{"formula": "nickel monosilicide (110)", "sg": "#59", "case": "film 6.6 angstroms in thickness", "xc": "r²SCAN", "WF [eV]": 4.87, "experiment": "NiSi (Pnma): work function = 4.82 eV"}
{"formula": "Zr2VN3", "sg": "#164", "xc": "PBEsol", "N(E) within ~0.4 eV of EF [states/eV per atom]": 0.542, "spin polarization P close to the Fermi level [%]": 9.94, "highest spin moment of any atom [μB]": 0.351}